Computed values

Crystal  Symmetry  System  Theory  E_sol(Cd_Nb) [eV]  Solution energy of Cd on the Nb site at saturation [eV]  Misfit volume of substitutional cadmium on the niobium sublattice [Å³]
monoclinic Nb6C5  #12  dilute Cd solute  r2SCAN  3.02  3.02  4.5